rutile vanadium dioxide(100) slab, 4.5 Å film by RPBE => electron work function 5.2 eV [experiment: VO2 (P21/c): work function = 4.81 eV]